Computed values

A tin dopant on a gallium site in C2 Ga1 Nb4 P1 [P-6m2] (1 in 4) was studied in HSE (remark: doubtful: it includes the strain energy of another functional's geometry), where its substitutional energy equals 0.45 eV.

Cr1 H5 Rb2 [P4/mmm] was studied in LDA (remark: not the ground state), where its highest spin magnetic moment among all atomic sites equals 3.183 μ_B.

Within HISS, a (11-20) slab of Ag1 Pt2 Sc4 Zn1 [R-3m] (9.3 Å film) is found to have a D(E) averaged from about 0.2 eV below to about 0.2 eV above E_F of 0.590 states/eV per atom.

A neutral potassium interstitial in Cl6 Ge1 K1 V1 [P312] (27-atom cell, from the pure elements) was studied in r²SCAN, where its ΔE_f equals -2.75 eV.

A (100) slab of magnesium selenate [I-4] (13.5 Å film) was studied in HSE (remark: doubtful: it includes the strain energy of another functional's geometry), where its surface energy γ equals 0.42 J/m².

Within r2SCAN+rVV10, a neutral vacant fluorine site (4-fold site) in Ag3 F7 Fe1 [Cmmm] (33-atom cell) (remark: not the ground state; doubtful: the average over energy may be far from the value at the Fermi level itself, and can even change the other way) is found to have a D(E) averaged from about 0.4 eV below to about 0.4 eV above E_F of 0.318 states/eV per atom and a spin polarization near the Fermi level of 40.09 %.

Within GAM, a neutral Ga vacancy (site 3 of 3) in Sc4PdGa3 [Pmm2] (32-atom cell, from the pure elements) (remark: doubtful: it includes the strain energy of another functional's geometry) is found to have a ΔE_f of 2.69 eV.

Within PET-OMAD-S (machine-learned potential), the neutral nitrogen interstitial in In2 Mg9 Sn1 [P4/mmm] (24-atom cell, from the pure elements) is found to have a ΔE_f of -1.96 eV.

In substituting for Mg (site 3 of 4) in Mg7NiO8 [P4/mmm] (1 in 28) was studied in r2SCAN+rVV10, where its substitutional energy equals 4.57 eV.

Within PET-MAD-S 1.6 (machine-learned potential), B4AlSb2PAs2 [Imm2] is found to have a longitudinal acoustic velocity (polycrystalline average) of 6.577 km/s, an isotropic aggregate V_S of 4.038 km/s and a Debye temperature Θ_D from the average sound velocity of 519.4 K.

Cu2 Ni1 Ti5 [I4/mmm] was studied in EAM (force field), where its modulus of rigidity (Hill average) equals 30.44 GPa, its VRH-averaged elastic modulus E equals 83.70 GPa, its highest zone-center phonon frequency of the computed cell equals 350.1 cm⁻¹, its ν_VRH equals 0.375, its longitudinal acoustic velocity (polycrystalline average) equals 5.158 km/s and its isotropic aggregate V_S equals 2.308 km/s.

Within rev-vdW-DF2, Sb substituting for Mo (site 3 of 3) in TiMo3S5Se3 [Cm] (1 in 6) is found to have a D(E) averaged from about 0.4 eV below to about 0.4 eV above E_F of 0.319 states/eV per atom.